Y4TaN5 [#79], (101) surface, Y-terminated, with N, Y, N and Ta beneath | r²SCAN | electron work function 3.10 eV
ordered Ga0.5Al0.5F3 [#148], H interstitial defect | HSE | transition level ε(1−/1+) measured from the VBM 6.90 eV | transition level ε(1−/1+) measured down from the CBM 2.02 eV